First-principles data

In the lab, AlVCo2 (Fm-3m) shows a saturation moment per atom of 0.46 μB (L2_1). Heusler AlVCo2 was studied in r2SCAN, where its net magnetic moment equals 0.5 μB per atom.
IrRhCo6 (P-6m2) was studied in r2SCAN, where its net magnetic moment equals 1.6 μB per atom.
Within r2SCAN+U, MoP2O7 (P2_1/c) is found to have a net magnetic moment of 0.2 μB per atom.
Within r2SCAN, RhCsTeO6 (P312) is found to have a net magnetic moment of 0.0 μB per atom.
GaMgLa4 (Pm) was studied in r2SCAN, where its net magnetic moment equals 0.1 μB per atom.
Within r2SCAN+U, manganese gallate (MnGa2O4) (Imma) is found to have a net magnetic moment of 0.0 μB per atom.
Within r2SCAN+rVV10, PuTlS2 (R-3m) is found to have a net magnetic moment of 0.0 μB per atom.
MoPuPaO6 (P-31c) was studied in r2SCAN, where its net magnetic moment equals 0.8 μB per atom.
SrVSi2O6 (C2/c) was studied in r2SCAN+U, where its net magnetic moment equals 0.0 μB per atom.
Within r2SCAN, scandium monoselenide (ScSe) (P6_3/mmc) is found to have a net magnetic moment of 0.0 μB per atom.
Within r2SCAN, MnV6Si (Pm-3) is found to have a net magnetic moment of 0.0 μB per atom.
NpLi2K2O4 (C2/m) was studied in r2SCAN, where its net magnetic moment equals 0.0 μB per atom.
IrCuAgO4 (Imma) was studied in r2SCAN, where its net magnetic moment equals 0.1 μB per atom.
VZrBa2S6 (Fm-3m) was studied in r2SCAN, where its net magnetic moment equals 0.1 μB per atom.
TlRu2(P2O7)2 (P-1) was studied in r2SCAN, where its net magnetic moment equals 0.0 μB per atom.
Within r2SCAN, Ir3RhFe6 (P2_1/m) is found to have a net magnetic moment of 2.3 μB per atom.